Compound; Space group; Case; Theory; Result
ordered Ba0.5Sr0.5RuO3; Imm2, #44; -; optB88-vdW; net magnetic moment 0.30 μB/atom
ordered SnS0.2Se0.6Te0.2; I4mm, #107; under 1 GPa; DFT-r2SCAN; "lattice constant a 4.261 Å; lattice constant c 30.45 Å; density 5.947 g/cm³; mean distance to the nearest neighbour 2.827 Å; shortest distance from Sn to its first shell of neighbours 2.678 Å; longest distance from Sn to its first shell of neighbours 3.556 Å"